[r2SCAN+rVV10] LaPdBi (space group F-43m): volume = 27.2 Å^3/atom
[r2SCANh] tetragonal Ga2MgPbN4 (space group #121): volume = 13.0 Å^3/atom